Ta3W4Ti (Pmm2) by WC (remark: doubtful: it includes the strain energy of another functional's geometry) -> formation energy from the elements 0.07 eV atom⁻¹